Calculated properties

Rb2TaNbO6 (P4mm, #99)
functional: DFT (r2SCAN)
density: 5.54 g/cm³
energy above competing phases: 23 meV/atom
cohesive energy: 6.06 eV/atom

B4S6Cl4 (P1, #1)
functional: r2SCAN+D4
density: 1.87 g/cm³

KSr2Mg2P3 (R-3m, #166)
functional: r2SCAN+rVV10
density: 2.75 g/cm³
cohesive energy: 3.35 eV/atom

Sc2S3 (R3), no spin
functional: DFT (r2SCAN)
density: 2.86 g/cm³
cohesive energy: 5.51 eV/atom
expt.: Sc2S3 (Fddd): density = 2.91 g/cm³, cohesive energy = 5.71 eV per atom (heats of formation)